Simulation summary

PET-OMAD-S (machine-learned potential) predicts that the (110) facet of zirconium tin sulfide ZrSnS4 [Imma] (10.3 Å film) has a surface energy per unit area of 0.4 J m⁻².

r2SCAN+D3(BJ) predicts that the InAl2As2Sb(010) surface [Imm2] (4.2 Å film) (remark: doubtful: it includes the strain energy of another functional's geometry) has a surface energy per unit area of 0.7 J m⁻².

As measured, HAlO2 (boehmite, Cmcm) has a mean surface energy of 0.5 J/m². MACE-MPA-0+D3(BJ) (machine-learned potential) predicts that the (010) surface of diaspore (HAlO2) [Pnma] (7.1 Å film) has a surface energy per unit area of 1.9 J m⁻².

DFT-PBEsol gives the CrB-type zirconium monosilicide(010) surface (19.8 Å film) a surface energy per unit area of 2.2 J m⁻².

vdW-DF-C09 predicts that the (11-20) surface of ZnSiAsBi [R3m] (4.2 Å film) (remark: doubtful: it includes the strain energy of another functional's geometry) has a surface energy per unit area of 0.6 J m⁻².

WC predicts that the (010) facet of gallium aluminum nitride Ga3AlN4 [Cm] (8.0 Å film) (remark: doubtful: it includes the strain energy of another functional's geometry) has a surface energy per unit area of 2.0 J m⁻².

DFT-r2SCAN predicts that the (010) surface of Hf3ZrCN [Amm2] (15.1 Å film) (remark: doubtful: it includes the strain energy of another functional's geometry) has a surface energy per unit area of 2.3 J m⁻².

AM05 gives the L12 CoPd3(111) surface (8.9 Å film) (remark: doubtful: it includes the strain energy of another functional's geometry) a surface energy per unit area of 1.8 J m⁻².

MACE-MPA-0+D3(BJ) (machine-learned potential) gives the (11-20) surface of Hg2ZnS2Se [P3m1] (4.2 Å film) a surface energy per unit area of 0.3 J m⁻².

DFT (LDA) gives the InAlAsSb(11-20) surface [P3m1] (6.4 Å film) a surface energy per unit area of 0.5 J m⁻².

MACE-MPA-0 (machine-learned potential) predicts that the Pt2Mo-type VNi2(100) surface [Immm] (5.0 Å film) has a surface energy per unit area of 2.5 J m⁻².

DFT-PBE predicts that the (110) facet of Ti-Nb-Ru compound TiNbRu2 [Fm-3m] (8.9 Å film) has a surface energy per unit area of 2.1 J m⁻².

DFT-PBE predicts that the (110) facet of tantalum niobium carbide Ta3NbC4 [P4/mmm] (9.0 Å film) has a surface energy per unit area of 1.5 J m⁻².

In experiments on Cu (Fm-3m), the mean surface energy is 1.6 J/m² (solid just below melting point, approximate). revPBE predicts that the hcp copper(0001) surface (4.1 Å film) has a surface energy per unit area of 1.1 J m⁻².

PET-OMat-S (machine-learned potential) predicts that the (001) facet of CdSb (cadmium antimonide) [Pbca] (4.4 Å film) has a surface energy per unit area of 0.2 J m⁻².

DFT-PBE gives the zinc-blende cadmium sulfide(110) surface (12.4 Å film) a surface energy per unit area of 0.3 J m⁻².

DFT-PBE gives the B27 titanium monosilicide(010) surface (5.4 Å film) (remark: doubtful: it includes the strain energy of another functional's geometry) a surface energy per unit area of 1.9 J m⁻².

DFT (LDA) predicts that the (10-10) facet of titanium cobalt silicide TiCoSi [P-62m] (20.9 Å film) (remark: doubtful: it includes the strain energy of another functional's geometry) has a surface energy per unit area of 3.3 J m⁻².

PET-OMat-S (machine-learned potential) gives the (001) surface of LiCu2F5 [Cmcm] (4.9 Å film) a surface energy per unit area of 0.4 J m⁻².

DFT-PBEsol predicts that the Na2Li2TeSe(11-20) surface [R3m] (9.4 Å film) has a surface energy per unit area of 0.3 J m⁻².

PET-OMat-S (machine-learned potential) predicts that the (11-20) surface of Ti2AlN [P63/mmc] (4.5 Å film) has a surface energy per unit area of 2.2 J m⁻².

PW91 gives the Li2SbNbO6(010) surface [Amm2] (13.3 Å film) (remark: doubtful: it includes the strain energy of another functional's geometry) a surface energy per unit area of 0.1 J m⁻².

DFT-PBE predicts that the (11-20) facet of cadmium scandium indium oxide CdScInO4 [R3m] (7.0 Å film) has a surface energy per unit area of 0.9 J m⁻².

PET-OMat-S (machine-learned potential) predicts that the (100) surface of Ta2AsP [Imm2] (10.1 Å film) has a surface energy per unit area of 2.3 J m⁻².

MACE-MPA-0 (machine-learned potential) gives the (001) surface of rock-salt LaAs [Fm-3m] (15.3 Å film) a surface energy per unit area of 0.6 J m⁻².

DFT-PBEsol predicts that the (111) facet of W-Ni compound W3Ni [Pm-3m] (4.5 Å film) has a surface energy per unit area of 3.1 J m⁻².

PET-MAD-S 1.6+D3(BJ) (machine-learned potential) predicts that the (11-20) surface of CdHg4Te5 [R3m] (6.9 Å film) has a surface energy per unit area of 0.3 J m⁻².

DFT-PBE predicts that the (001) facet of reidite (zirconium silicate) (5.3 Å film) has a surface energy per unit area of 0.8 J m⁻².

DFT (LDA) predicts that the CSi7(11-20) surface [R3m] (9.1 Å film) (remark: doubtful: it includes the strain energy of another functional's geometry) has a surface energy per unit area of 1.2 J m⁻².

PET-OMat-S (machine-learned potential) gives the TiGeSi(010) surface [Fdd2] (6.5 Å film) a surface energy per unit area of 1.5 J m⁻².

PBE+D3(BJ) gives the (11-20) facet of LiInTe2 (lithium indium telluride) [P3m1] (4.6 Å film) (remark: doubtful: it includes the strain energy of another functional's geometry) a surface energy per unit area of 0.3 J m⁻².

DFT-PBEsol gives the (11-20) surface of Ni2SbAs [P-6m2] (5.6 Å film) a surface energy per unit area of 1.2 J m⁻².